Computed values

In2GaAlP4 in Pmm2
functional: HSE06
computed energy gap: 2.10 eV
lab value: Al0.25Ga0.25In0.5P (alloy, F-43m): band gap 2.25 eV (disordered alloy, at direct-indirect crossover composition)

rhombohedral KYTe2 (potassium yttrium telluride) in R3m, #160
functional: r2SCANh
computed energy gap: 2.26 eV